First-principles data

* Tm4Co2Cd3 [P2/m]: DFT-r2SCAN formation enthalpy -0.31 eV/atom
* Ni₇MnS₁₆ [R3̄]: DFT-HSE06 calculated band gap Eg 1.57 eV
* (0001) Mn₃Al₉Si surface [P6₃/mmc]: DFT-r2SCAN surface energy 1.49 J/m^2
* Ba₂Bi₂O₅ [P2₁/c]: DFT-r2SCAN minimum directional electron effective mass 0.45 m₀, maximum directional electron effective mass 0.77 m₀, splitting between the lowest and next conduction bands at the conduction band minimum 1.11 eV, minimum interband spacing to the next-higher band over near-edge electron states 0.95 eV, splitting between the spin-up and spin-down conduction band minima 0.00 eV, mh* along the lightest direction 1.45 m₀